| Formula | Case | Functional | Remark | Result |
|---|---|---|---|---|
| Ge₂P₂Te | free-standing 2D crystal, two layers, turned 180°, P over P | PBE+D3(BJ) | - | lattice constant a 3.603 Å; mean distance to the nearest neighbour 2.383 Å; height between the outermost atoms 19.01 Å; spacing of the two layers' centres 10.86 Å |
| InGaSTe | free-standing 2D crystal | LDA | doubtful | electron affinity 4.09 eV |